## CaMnCl4 (P2/m, monoclinic)
r2SCAN+rVV10+SOC results
maximum atom-resolved spin moment: 4.538 μ_B
maximum absolute local orbital moment: 0.001 μ_B

## rhombohedral SrFeBi<sub>2</sub>O<sub>6</sub> (R3, rhombohedral)
MS1 results
maximum atom-resolved spin moment: 4.042 μ_B